DFT results

Task: estimate the r2SCAN+rVV10 result for the band of the Hf-Cl stretch of Cl bonded to Hf (mixed with the motion of the slab's own bonds; 3 modes per cell) at the reacting site after the step Al-O-H* + HfCl4 → Al-O-HfCl3* + HCl (earlier: AlMe3 monomer binds at O-H and loses Me as CH4, then H2O replaces the grafted group's Me with OH, releasing CH4 (twice)) on Q³ α-cristobalite SiO2(101) surface (4.9 SiOH nm⁻²) (lateral cell size 1.6 nm²) (remark: such values missed their lab check in r2SCAN+rVV10; the product may have lower forms; less sure, as it couples to atoms that were held).
Answer: position of the band's lowest-lying mode in the harmonic approximation 353 cm-1, ω_harm (highest mode of the band) 384 cm-1, harmonic frequency ω seen with the IR field perpendicular to the surface plane 380 cm-1 and harmonic vibrational frequency (E ∥ surface) 357 cm-1

Q: What does RPBE at r2SCAN's lattice give for the Ge–O complex (Ge_Y–O_i) in bixbyite yttrium sesquioxide (charge state +2, C1 symmetry)?
A: The O–O bond length at the defect is 1.421 Å.

Task: estimate the LC-ωPBE-D3(BJ)/SMD//B3LYP-D4 result for the aqueous reaction HOOCCOOH + Zr(OH)3(OZr(OH)3) → Zr(OH)3(OC(O)(C(O)(OH))) + Zr(OH)4 (1 molar in pure water, molecules treated as undissociated, explicit solvent omitted) (remark: checked against only a few measurements).
Answer: G(products) − G(reactants) at 25 °C -6.5 kJ mol⁻¹

Task: estimate the r2SCAN on r2SCAN+rVV10 geometries result for a β-Ga2O3(100) slab in vacuum (6 cation layers, bulk space group C2/m) (indexed on a 12.2 × 3.0 × 5.8 Å cell, 2×1 cell, bare, doped with 1 Si for Ga and 1 N for O per 35 Å² cell, dopants in the second cation layer) (remark: not checked against measurements).
Answer: solution energy (taking up α-cristobalite and NH3 and giving off β-Ga2O3 and H2O) 2.066 eV per Si and change in vacuum-level discontinuity on dopant incorporation (surface near the dopants minus remote surface) -0.68 eV

Task: estimate the r2SCAN+rVV10 result for a Pca2_1 HfO2 (110) slab in vacuum (8 cation layers) (polar c axis, 1 O adsorbed as peroxide per 36 Å² cell on each surface) (remark: not checked against measurements; the k-mesh can miss a band edge).
Answer: EA (bulk band edge, mean of both faces) 2.42 eV

Task: estimate the HSE06 on r2SCAN geometries result for an O atom (bonded to 1 Ga and 2 Zn; 3.15 Å from the defect) at an O vacancy holding one H (charge +1; as H on metal; the missing O was bonded to 1 Ga and 2 Zn; nearest metals Ga at 1.8 Å, Zn at 1.9 Å, Zn at 2.4 Å, Zn at 3.3 Å and Zn at 3.4 Å) in amorphous GaZnO_x (Ga/Zn = 1/2) (remark: such values missed their lab check; a learned potential made the glass).
Answer: ¹⁷O C_Q 5.39 MHz

Q: What does r2SCAN+rVV10 give for neodymium-doped ZrO2, antipolar orthorhombic phase (Pbca), 6.25% of cation sites doped, 1.56% of oxygen sites vacant as compensation (in-plane cell vectors of the polar phase's (001) plane scaled by +2% biaxial strain, own orientation of lowest energy, one special quasi-random Zr30Nd2O63 cell) (remark: not checked against measurements)?
A: The energy above the polar Pca2_1 film is -15.4 meV per formula unit.

Q: What does PBEsol on HSE06 geometries give for Ni at the Zr position (NiZr) in m-zirconium(IV) oxide (q = +2, S = 1, approximate C1 symmetry) (remark: a lower, rearranged state exists)?
A: The summed spin population Σρ(Ni) is 0.03 electrons, the summed spin population Σρ(O) is 2.03 electrons and the summed spin population Σρ(Zr) is -0.06 electrons.